Computed values

Q: What does PBEsol give for tetragonal In2CdGeSe4 [I-42m, tetragonal]?
A: The formation energy per atom is -0.33 eV atom⁻¹.

Q: What does r2SCAN+rVV10 give for orthorhombic Mo3CoNi2Si3 [Imm2, orthorhombic]?
A: The formation energy per atom is 0.05 eV atom⁻¹.

Q: What does PET-OMat-S (machine-learned potential) give for triclinic ordered Cd0.8Zn0.2Se0.8S0.2 [P1, triclinic]?
A: The formation energy per atom is -0.64 eV atom⁻¹.

Task: estimate the PBEsol result for orthorhombic In5N2PAs2 [Imm2, orthorhombic].
Answer: formation energy per atom 0.01 eV atom⁻¹

Q: What does SCAN give for hexagonal ScPtGa [P-62m, hexagonal] (remark: doubtful: it includes the strain energy of another functional's geometry)?
A: The formation energy per atom is -1.30 eV atom⁻¹.

Q: What does SevenNet-0 (machine-learned potential) give for Mg4HgPbSe4Te2 [Cm]?
A: The formation energy per atom is -0.85 eV atom⁻¹.

Q: What does PET-OMat-S (machine-learned potential) give for Mn2Fe3Al4 [P-3m1]?
A: The formation energy per atom is -0.24 eV atom⁻¹.

Q: What does HSE06 give for tetragonal InTe [I4/mcm]?
A: The formation energy per atom is -0.38 eV atom⁻¹.
When it is measured, the formation enthalpy is -17.2 kcal/mol (298 K).

Task: estimate the PBEsol result for cubic CdSn3Te4 [Pm-3m, cubic].
Answer: formation energy per atom -0.29 eV atom⁻¹

Task: estimate the PBEsol result for rhombohedral NiCu2Sn4 [R-3m, rhombohedral].
Answer: formation energy per atom -0.10 eV atom⁻¹

Q: What does HSE06 give for triclinic V9Se8 [P1, triclinic] (remark: doubtful: it includes the strain energy of another functional's geometry)?
A: The formation energy per atom is -0.79 eV atom⁻¹.

Q: What does PBEsol give for hexagonal Y3Au5 [P-62m, hexagonal]?
A: The formation energy per atom is -0.83 eV atom⁻¹.